Formula & Space group & Theory & Result \\
\hline
EuInAlGe$_2$ & P3m1, no. 156 & HSE & elastic constant C33 80.98 GPa; elastic constant C44 27.22 GPa; largest spin moment on one atom 6.963 μB; Poisson's ratio (Hill average) 0.244; longitudinal speed of sound in a polycrystal 4.019 km/s; transverse speed of sound in a polycrystal 2.338 km/s \\
K$_2$AgRhH$_6$ & P$\bar{3}$m1, no. 164 & HISS & elastic constant C33 124.6 GPa; elastic constant C44 3.13 GPa; Poisson's ratio (Hill average) 0.283 \\